First-principles data

compound & symmetry & case & method & remark & substitution energy [eV] \\
\hline
AlN & Fm-3m & Mo substituting for Al, 1 in 27 & DFT (r2SCAN) & - & 4.30 \\
Sc4SbS3 & P63/mmc & As substituting for Sb, 1 in 6 & SevenNet-0 (machine-learned potential) & - & -0.55 \\
tetragonal VNb₇ & I4/mmm, #139 & point defect Cr_V, 1 of 4 replaced & MACE-MPA-0 (machine-learned potential) & - & 0.14 \\
cubic neptunium dihydride & Fm3̄m, #225 & point defect La_Np, 1 of 8 replaced & DFT-PBEsol & not the ground state & -1.59 \\
triclinic Bi₄Sb₂S₂Te₇ & P1, #1 & point defect Cd_Bi (site 3 of 4), 1 of 8 replaced & vdW-DF-cx & doubtful: it includes the strain energy of another functional's geometry & 0.36 \\
Mn5Si3-type pentatitanium trisilicide & - & point defect Cd_Si, 1 of 12 replaced & DFT-PBEsol & - & 2.97 \\
cubic InAuLaSr & F4̄3m, #216 & point defect Ca_La, 1 of 8 replaced & r2SCAN+SOC & - & 0.36 \\
akimotoite (magnesium metasilicate) & - & point defect C_O, 1 of 42 replaced & SevenNet-0 (machine-learned potential) & doubtful: the cell isn't fully relaxed & 7.84 \\
monoclinic In₆NPAs₄ & Pm, #6 & point defect Si_As (site 2 of 4), 1 of 8 replaced & r2SCAN+D3(BJ)+SOC & - & 1.73 \\
monoclinic GaIn₅As₂Sb₄ & Pm, #6 & point defect Ge_Sb (site 4 of 4), 1 of 8 replaced & PET-OMAD-S (machine-learned potential) & - & 0.33 \\
Sr3GeO5 & I4/mcm & Si substituting for Ge, 1 in 4 & PET-OMat-S (machine-learned potential) & - & -3.66 \\
orthorhombic PtHfSi & Pnma, #62 & point defect As_Si, 1 of 8 replaced & DFT (r2SCAN) & - & 0.78 \\
tetragonal InAgZr₂ & P4/mmm, #123 & point defect Cd_Ag, 1 of 8 replaced & hybrid DFT (HSE06) & doubtful: it includes the strain energy of another functional's geometry & -0.18 \\
trigonal Zn₇Ag₂ & P3̄1m, #162 & point defect Ni_Ag, 1 of 6 replaced & PET-OMat-S (machine-learned potential) & - & -0.23 \\
orthorhombic PdZrSi & Pnma, #62 & point defect Y_Zr, 1 of 8 replaced & hybrid DFT (HSE06) & - & 0.40 \\
K4Au7Ge2 & R-3m & Ga substituting for Ge, 1 in 4 & PET-OMat-S (machine-learned potential) & - & 0.01 \\
tetragonal Al₃Cr₄ & I4/mmm, #139 & point defect Ga_Al (next to 8 Al and 6 Cr), 1 of 15 replaced & DFT (r2SCAN) & doubtful: it includes the strain energy of another functional's geometry & 0.35 \\
TiOBr & Pmmn & Cl substituting for Br, 1 in 8 & DFT (r2SCAN) & doubtful: it includes the strain energy of another functional's geometry & -0.63 \\
tetragonal digallium pentatelluride & I4/m, #87 & point defect Na_Te (4-fold site), 1 of 20 replaced & hybrid DFT (HSE06) & doubtful: it includes the strain energy of another functional's geometry & -0.80 \\
cubic CuH₃NCl & I2₁3, #199 & point defect S_Cl, 1 of 8 replaced & DFT-PBEsol & - & 1.75 \\
tetragonal palladium silicide & P4/nmm, #129 & point defect Ge_Si, 1 of 8 replaced & SOGGA & - & 0.54 \\
orthorhombic Ga₄Pt₃IrLa₂ & C222, #21 & point defect Zn_Ga (site 2 of 3), 1 of 12 replaced & PET-OMAD-S (machine-learned potential) & - & 0.41 \\
ilmenite-type nickel titanate & - & point defect Mo_Ti, 1 of 8 replaced & DFT-PBEsol & not the ground state & 3.52 \\
monoclinic ordered Mg₀.₂Hg₀.₈Te & Cm, #8 & point defect Br_Te (site 5 of 5), 1 of 15 replaced & r2SCAN+D3(BJ)+SOC & doubtful: it includes the strain energy of another functional's geometry & -0.36 \\
HfMoO4 & I41/amd & Bi substituting for Mo, 1 in 4 & r2SCAN+rVV10 & - & 2.86 \\
monoclinic Zn₈PdCa₃ & C2/m, #12 & point defect Na_Ca (16-fold site), 1 of 9 replaced & DFT (r2SCAN) & - & 0.75 \\
tetragonal AlZrSc & I4mm, #107 & point defect Ta_Zr, 1 of 9 replaced & DFT-PBEsol & - & 0.67 \\
rhombohedral Al₄Ni₂IrRu & R3̄m, #166 & point defect Pt_Ir, 1 of 4 replaced & DFT (r2SCAN) & - & -0.03 \\
CaAg2Se2 & P-3m1 & Cd substituting for Ag, 1 in 12 & DFT-PBEsol & - & 0.55 \\
orthorhombic Sn₅In₇ & Pmm2, #25 & point defect Zn_Sn (next to 6 In and 6 Sn), 1 of 15 replaced & DFT-PBEsol & - & 0.40 \\
rhombohedral ZnCu₂O₄ & R3m, #160 & point defect Au_Zn (6-fold site), 1 of 4 replaced & SevenNet-0 (machine-learned potential) & - & 2.76 \\
tetragonal AlMnSi & P4/nmm, #129 & point defect Ga_Al, 1 of 8 replaced & PET-OMat-S (machine-learned potential) & - & 0.33 \\